DFT results

With DFT-r2SCAN, we obtain for InBP2 (P3m1, trigonal) ([0001] axis strained uniaxially by +1%) a volume of 18.3 Å³ per atom.

Calculations on ordered Si0.5Ge0.5 (P3m1, trigonal) with Tersoff (force field) yield a volume of 21.3 Å³ per atom.

Calculations on RbN2 (I4/mmm) (-1.5% biaxial strain in the (100) plane) with DFT (LDA) yield a volume of 19.1 Å³ per atom.

Calculations on ordered Zn0.5Hg0.5Se0.5Te0.5 (R3m, rhombohedral) with PET-OMAD-S (machine-learned potential) yield a volume of 28.3 Å³ per atom.

With DFT-PBEsol, we obtain for RuBiO3 (R3c, rhombohedral) (-1.5% (0001) biaxial strain) a volume of 11.6 Å³ per atom.

Calculations on In2AuNi (P2/m, monoclinic) (+1.5% (100) biaxial strain) with PET-OMat-S (machine-learned potential) yield a volume of 20.6 Å³ per atom.

Calculations on ordered BaZr0.5Ti0.5Se3 (Pmm2, orthorhombic) (at a pressure of 3 GPa) with DFT-PBE yield a volume of 26.6 Å³ per atom.

With DFT-PBE, we obtain for ordered Sc0.8In0.2N (Immm, orthorhombic) a volume of 11.7 Å³ per atom.